Calculated properties

compound  symmetry  theory  remark  highest-frequency Γ mode without LO–TO splitting [cm-1]
Mo3AsP2  P-6m2  DFT-HSE06  without LO-TO splitting  445
LaCu2Ga3  P6/mmm  AM05  without LO-TO splitting  277